{"compound": "tetragonal Ba3F12Sc2", "space_group": "P4/mbm", "system": "gap: HSE06, wavelength: 589, thickness: 500", "method": "r2SCAN with independent particles and HSE06's gap, at long wavelengths", "long-wave refractive index by independent particles": 1.546, "long-wave birefringence by independent particles": 0.007}